First-principles data

the fourth transition state in the aqueous oxidation of the Al-P bond of Al(OH)2(H2O)-PH2 (a cluster model of AlP) by H2O2 (3 further explicit waters, etchant at 1 mol/L, multistep oxidation; at this point: P-O forms, Al-P breaks, O-O breaks and H transfer) was studied in B3LYP-D4/C-PCM, where its internuclear distance of the scissile Al–P bond to the leaving group equals 2.843 Å and its imaginary frequency magnitude equals 564 cm^-1.
Within HSE06 on r2SCAN geometries, a Ga atom (with a share of the trapped electrons; neighbours O at 1.90, 1.95 and 2.04 Å; nearest metal In at 2.66 Å; 2.61 Å from the defect) at interstitial H (charge -1; as a hydroxyl; nearest metals Ga at 2.4 Å, Ga at 2.6 Å, Ga at 2.7 Å, Ga at 2.7 Å and Ga at 2.8 Å) in amorphous ternary oxide containing indium and gallium in a mole ratio of 1 to 5 (remark: such values missed their lab check; a learned potential made the glass; metals trap two of the electrons, and in HSE06 such forms are almost never as stable as charge +1) is found to have a ⁷¹Ga NMR quadrupolar coupling parameter C_Q of -36.6 MHz and an EFG asymmetry parameter η of 0.35.
Within r2SCAN, a free-standing 0.61 nm diameter [2-1-10] nanowire of Ti in P63/mmc (5 atoms per repeat) (remark: partly reconstructed from the ideal cut; magnetic here, unlike the bulk, perhaps spuriously; a lower magnetic state may have been missed) is found to have a maximum magnetic moment per atomic site of 1.71 Bohr magnetons, a minimum local magnetic moment (negative if antiparallel to the largest) of -0.48 Bohr magnetons and a net total of the atom-resolved magnetic moments (5-atom cell) of 1.55 Bohr magnetons.
Within r2SCAN, a Zn atom (bonded to 4 O; 2.83 Å from the defect) at interstitial H (charge -1; as a hydroxyl; nearest metals Zn at 2.5 Å, Zn at 2.7 Å, In at 2.8 Å, Zn at 2.8 Å and In at 3.1 Å) in amorphous ternary oxide containing indium and zinc in a mole ratio of 1 to 2 (remark: such values missed their lab check; a learned potential made the glass; it may ionize in a larger cell; metals trap two of the electrons, and in HSE06 such forms are almost never as stable as charge +1; includes a lasting rearrangement of the glass) is found to have an electric quadrupole interaction constant C_Q(⁶⁷Zn) of -24.8 MHz and an EFG asymmetry parameter η of 0.76.